Simulation summary

Calculations on a free-standing (001) film of 6 cation layers cut from polar orthorhombic (Pca21) ZrO2 (polar axis c, 1×2 cell, with 1 × (OH⁻ added on the positive face and H⁺ added on the negative face) per 53 Å² cell) with PBEsol on r2SCAN+rVV10 geometries (remark: not checked against measurements; includes the effect of the field from its faces' net charge; rough, as the bare film leaves this phase) yield an energy change from the bare film (per pair of charges put on the faces, taking up H2O, negative if favorable) of -1.381 eV. With PBEsol on r2SCAN+rVV10 geometries, we obtain for a vacuum-separated Hf0.5Zr0.5O2 (001) slab containing 6 cation planes and constructed from the non-centrosymmetric orthorhombic structure (space group Pca2_1) (HCl coverage of 2 per 26 Å² on each side, polar axis along [001], Hf and Zr on alternating planes, faces identified by the as-cut polarization) (remark: not checked against measurements; the film left that phase as it relaxed, and what it became depends on the search; rough, as the bare film leaves this phase) an energy change from the bare film (per HCl taken up, negative if favorable) of -1.446 eV. Calculations on a vacuum-separated HfO2 (112) slab containing 8 cation planes and constructed from the tetragonal structure (space group P42/nmc) (planes indexed using lattice constants 3.6, 3.6, 5.2 Å, after adsorption of 5 H2O on each face of the 36 Å² cell) with r2SCAN+rVV10 (remark: this method missed its lab check; the film left that phase as it relaxed, and what it became depends on the search) yield an energy change from the bare film (per H2O taken up, negative if favorable) of -1.510 eV.